Computed values

Ti2VPd in Ama2 by r2SCAN => calculated energy band gap 0.00 eV
Ti2Pd2Sn in R-3m, #166, (10-11) surface plane, d_slab = 11.1 Å by r2SCAN => WF 3.93 eV
Ba6Sr8Ni in R-3, #148 by r2SCAN => cell volume per atom 56.5 Å³ per atom
Co3IrGa4 in Pmmm by r2SCAN => aggregate compressional wave velocity V_P 5.241 km/s, transverse sound velocity v_t of the polycrystalline aggregate 2.711 km/s, θ_D from the mean sound velocity 391.2 K
RuAgCuO4 in Imma, #74, neutral missing Ag atom, 28-atom cell, μ_i = μ_i(pure element) by PBEsol (remark: doubtful) => defect formation enthalpy ΔH_f 0.37 eV
MoPt2Ag in P4/mmm, #123 by PBEsol => wavenumber of the lowest-lying optical phonon at the Brillouin zone centre (negative if imaginary) 92.56 cm⁻¹
La6IrSn2 in P-62m, #189 by PBEsol => formation energy per atom -0.61 eV/atom
Pd4Cu in Fmmm, #69 by MACE-MPA-0 (machine-learned potential) => elastic tensor component C44 79.12 GPa, Poisson's ratio (Voigt–Reuss–Hill average) 0.344, aggregate compressional wave velocity V_P 4.326 km/s, transverse sound velocity v_t of the polycrystalline aggregate 2.112 km/s, θ_D from the mean sound velocity 287.3 K
BaSrAl2Nb2O10 in C2, #5 by r2SCAN => cell volume per atom 13.7 Å³ per atom
Ba2Ga3Sn in Pmm2, neutral Ba vacancy (next to 10 Ga and 2 Sn), 24-atom cell by r2SCAN+SOC => DOS near E_F (about ±0.4 eV) 0.395 states/eV per atom
BaHfAs2 in R-3m, #166, (11-20) surface plane, d_slab = 10.0 Å by HISS+SOC (remark: doubtful: it includes the strain energy of another functional's geometry) => surface energy 0.86 J m-2
Ca2Nb2O7 in Fd-3m, C substituting for O (next to 4 Ca), 1 in 28 by HSE06 (remark: doubtful) => calculated widest gap in the density of states around E_F 0.930 eV [observed: undoped Ca2Nb2O7 (phase not stated): band gap = 4.3 eV (powder)]
FeZn2 in Cmcm, (010) surface, 13.9 Å film by PBEsol => DOS near E_F (about ±0.2 eV) 0.617 states/eV per atom, spin polarization near the Fermi level -24.23 %, largest single-site spin moment (m_max) 2.215 Bohr magnetons
Sr2Cu4GeAs3 in P-4m2, #115, neutral Ge-on-As antisite defect (5-fold site), 30-site supercell by HSE06 => DOS near E_F (about ±0.4 eV) 0.263 states/eV per atom
RaSrBr4 in R-3m, #166, neutral missing Br atom (10-fold site), 24-site supercell by PBEsol (remark: doubtful: the moment doesn't fit the electron count, so bands are partly filled on this k-mesh) => total magnetic moment per cell 0.749 Bohr magnetons, largest single-site spin moment (m_max) 0.030 Bohr magnetons
Sc3Rh2 in P-3m1, #164, (0001) surface plane, d_slab = 5.5 Å by HSE06 => DOS near E_F (about ±0.2 eV) 0.471 states/eV per atom